Computed values

Mg2Fe2Ge2N [C2/m], +1% biaxial strain in the (010) plane by PET-MAD-S 1.6 (machine-learned potential) => E(ε) − E(0) 1.052 meV atom⁻¹, mean biaxial stress (tension positive) 1.246 GPa
Ir2AgCu3Al2 [R3m], -2% biaxial strain in the (0001) plane by PET-MAD-S 1.6 (machine-learned potential) => E(ε) − E(0) 12.53 meV atom⁻¹, mean biaxial stress (tension positive) -7.725 GPa
Al2InGa5As7Sb [Pm], +1% uniaxial strain along [001], other dimensions held by MACE-MPA-0 (machine-learned potential) => E(ε) − E(0) 0.863 meV atom⁻¹, uniaxial stress (tension positive) 1.093 GPa
Al6C3N2 [R-3m], +0.5% uniaxial strain along [1-100] by GAM => E(ε) − E(0) 0.124 meV atom⁻¹, uniaxial stress (tension positive) 1.070 GPa
monoclinic In₄AlPAs₄ [Cm], +2% biaxial strain parallel to (001), zero out-of-plane strain by r2SCAN => E(ε) − E(0) 9.283 meV atom⁻¹, mean biaxial stress (tension positive) 2.699 GPa
monoclinic Sr₄CuAg₃Zn₂ [Cm], biaxially strained by -1% in the (001) plane by PBEsol => E(ε) − E(0) 1.214 meV atom⁻¹, mean biaxial stress (tension positive) -0.746 GPa
orthorhombic In₂W₃O₁₂, biaxially strained by -1.5% in the (001) plane by r2SCAN => E(ε) − E(0) 1.718 meV atom⁻¹, mean biaxial stress (tension positive) -0.988 GPa
tetragonal ScAl₂Ga₂N₅ [I4̄m2], +1% biaxial strain parallel to (001), zero out-of-plane strain by MACE-MPA-0+D3(BJ) (machine-learned potential) => E(ε) − E(0) 2.714 meV atom⁻¹, mean biaxial stress (tension positive) 3.673 GPa
α-Y2Si2O7 [P-1], -0.5% uniaxial strain along [001] by PET-OMAD-S (machine-learned potential) => E(ε) − E(0) 0.132 meV atom⁻¹, uniaxial stress (tension positive) -0.688 GPa
CoFe [C2/m], +3% biaxial strain in the (001) plane by PET-OMat-S (machine-learned potential) => E(ε) − E(0) -0.286 meV atom⁻¹, mean biaxial stress (tension positive) 0.441 GPa
6H-ZnS, uniaxial strain ∥ [112̄0]: -1.5% by Stillinger-Weber (force field) => E(ε) − E(0) 0.996 meV atom⁻¹, uniaxial stress (tension positive) -1.188 GPa
orthorhombic Cu₂HgSnSe₂S₂ [Fmm2], biaxially strained by +0.8% in the (001) plane by SevenNet-0 (machine-learned potential) => E(ε) − E(0) 0.476 meV atom⁻¹, mean biaxial stress (tension positive) 0.397 GPa
tetragonal Ag₅Au₂ [I4/mmm], +2% biaxial strain parallel to (100), zero out-of-plane strain by EAM (force field) => E(ε) − E(0) 9.615 meV atom⁻¹, mean biaxial stress (tension positive) 4.254 GPa
monoclinic YCuSnS₃ [P2₁/m], biaxially strained by +3% in the (001) plane by PBEsol => E(ε) − E(0) 8.957 meV atom⁻¹, mean biaxial stress (tension positive) 2.195 GPa
trigonal Pt₃SSe₅ [P31m], uniaxial strain ∥ [112̄0]: +0.5% by rev-vdW-DF2 => E(ε) − E(0) 0.204 meV atom⁻¹, uniaxial stress (tension positive) 0.563 GPa
tetragonal SiGe₇ [P4̄m2], uniaxial strain ∥ [001]: -3% by AM05 => E(ε) − E(0) 5.994 meV atom⁻¹, uniaxial stress (tension positive) -2.678 GPa